formula & symmetry & method & remark & excess enthalpy over a mechanical mixture of C2/m Sr2Ni2As2N and C2/m Sr2Ni2Sb2N [meV per atom] \\
\hline
Sr4Ni4SbAs3N2 & P1 & WC & doubtful: it includes the strain energy of another functional's geometry & 10.98 \\